Simulation summary

1. gas-phase dissociation Ru(CO)4(thf)⁻ (in loosely held pieces) → Ru(CO)4⁻ + THF, thf: tetrahydrofuran: ωB97M-V//ωB97X-D3(BJ) (remark: not checked against measurements) dissociation energy at 0 K 0.30 eV